First-principles data

Nb₂CSb MAX phase by GGA-PBEsol → volume 15.5 Å³/atom
cubic BaPt₄Cd in F-43m, #216, (001) biaxial strain, ε_∥ = +2%, ε_⊥ = 0 by HSE → theoretical band gap 0.00 eV